Within B3LYP-D4/C-PCM, the third transition state in the aqueous cleavage of the Si-C bond of SiF3-CH2Cl (a cluster model of a low-k film, as made or after a plasma) by water (3 further explicit waters, in pure water, associative path; at this point: Si-C breaks and H transfer) is found to have a Si–C(leaving group) distance of 2.312 Å and an unsigned wavenumber of the imaginary mode of 1284 cm^-1. the saddle point for the gas-phase SiCl(CH3)2(OH) + H2O → SiCl(CH3)(OH)2 + CH4 protonolysis reaction (on the singlet potential energy surface) was studied in ωB97X-D3(BJ), where its breaking Si–C bond length equals 2.15 Å, its Mayer bond order for the Si-C bond being cleaved equals 0.65, its breaking H–O bond length equals 1.29 Å, its Mayer bond order for the H-O bond being cleaved equals 0.35, its d(Si–O) of the forming bond equals 1.85 Å and its Mayer bond order between the bond-forming Si and O atoms equals 0.79.